Calculated properties

| Compound | Symmetry | Case | Functional | Remark | Result |
|---|---|---|---|---|---|
| ordered Hf₀.₂₅Zr₀.₅Ti₀.₂₅Se₂ | Amm2, no. 38 | - | DFT (PBE) | doubtful: it includes the strain energy of another functional's geometry | E_f -1.1 eV/atom |
| ordered Mg₀.₃₇₅Zn₀.₆₂₅O | P3m1, no. 156 | - | DFT (PBEsol) | - | cell length a 3.256 Å; unit cell dimension c 20.67 Å; crystal density 4.617 g/cm3; nearest-neighbor distance averaged over all atoms 1.973 Å; minimum first-shell coordination distance d_min of Zn 1.975 Å; largest Zn–ligand distance in the first coordination shell 1.990 Å |
| AlN | P-6m2, no. 187 | - | DFT (PBEsol) | - | total energy per atom referenced to the zinc-blende (B3) structure 745.5 meV per atom |
| ordered Mg₀.₄Cd₀.₄Hg₀.₂S | P3m1, no. 156 | on the lattice of Mg2Cd2HgSe5 | DFT (PBE) | - | hole effective mass (harmonic mean over directions) 0.311 m_0 |